Simulation summary

Task: estimate the LDA result for GaSc2YN4 [C2/m].
Answer: mean electron mass 0.30 electron masses